Simulation summary

crystal & symmetry & method & alloy formation enthalpy from the P4/mmm parent compounds MnFeAl₂ and MnNiAl₂ [meV per atom] & Poisson's ratio (Hill) & longitudinal sound speed in the polycrystalline material [km s⁻¹] & polycrystalline transverse sound velocity [km s⁻¹] & Θ_D (elastic) [K] \\
\hline
Al₆NiFe₂Mn₃ & Cmmm & DFT-PBEsol & -14.78 & 0.227 & 7.416 & 4.407 & 634.5 \\